{"formula": "RaY2O2(103) surface", "sg": "I4/mmm", "xc": "r²SCAN+rVV10", "workfunction [eV]": 2.72}
{"formula": "V2AlB6", "sg": "P6/mmm", "xc": "r2SCAN meta-GGA", "avg. imaginary dielectric constant from band-to-band transitions (800–2500 nm)": 33.0, "volume-normalized absorption cross-section of a small spherical particle in water, averaged over λ = 700–1350 nm [μm² per μm³]": 4.0, "volume-normalized absorption cross-section of a small spherical particle in water, averaged over λ = 400–700 nm [μm² per μm³]": 14.9}
{"formula": "RbCaSb", "sg": "P4/nmm", "xc": "G0W0 with spin-orbit coupling", "calculated VBM–CBM gap [eV]": 2.67}
{"formula": "La4CoIn", "sg": "F-43m", "xc": "r²SCAN, intrinsic part, bands filled at 300 K", "remark": "without its moments", "σ_SH (r2SCAN) [ħ/e S/cm]": 29, "r2SCAN spin Hall conductivity with spin polarization parallel to the spin current [ħ/e S/cm]": 0}
{"formula": "VReO4", "sg": "Cmmm", "xc": "r2SCAN meta-GGA", "largest atomic magnetic moment [μ_B]": 1.10, "volume magnetization μ_0M [T]": 0.00, "magnitude of the spin polarisation P at the Fermi energy [%]": 0.00, "energy change from FM to the most stable non-FM ordering [meV per magnetic atom]": -38}
{"formula": "InGeSe", "sg": "R-3m", "xc": "HSE06 hybrid DFT", "calculated minimum vertical gap between the valence and conduction bands [eV]": 0.75}
{"formula": "Ca2BN", "sg": "Pnma", "xc": "r2SCAN meta-GGA", "formation energy [eV per atom]": -0.81}
{"formula": "BaIn2Te4", "sg": "Cccm", "xc": "r2SCAN meta-GGA", "modulus of rigidity (G) [GPa]": 13, "elastic modulus [GPa]": 32}
{"formula": "copper tantalum selenide (Cu3TaSe4)", "sg": "I-42m", "xc": "r²SCAN+rVV10", "lowest zone-center optical phonon frequency [cm^-1]": 49, "highest optical phonon frequency for q → 0 including the nonanalytic term [cm^-1]": 278, "Pekar factor 1/ε_∞ − 1/ε_0": 0.0131}
{"formula": "KZrSnF7", "sg": "Pmna", "case": "gap: G0W0, wavelength: 589, thickness: 500", "xc": "r²SCAN with independent particles and G0W0's gap", "polarization anisotropy of the absorption onset [eV]": 0.04, "absorption coefficient at 589 nm [per μm]": 0.00, "maximum theoretical power conversion efficiency (PCE) of a solar absorber layer 500 nm thick [%]": 0.0, "IPA optical dielectric constant": 2.36, "Abbe number V_d": 65.3}
{"formula": "ternary skutterudite Ge3Ir2Se3(10-11) surface", "xc": "r²SCAN+rVV10", "remark": "may be polar", "surface energy σ [J/m²]": 1.20}
{"formula": "Ta2PtBe2", "sg": "P4/mbm", "xc": "r2SCAN meta-GGA", "formation energy [eV per atom]": -0.57}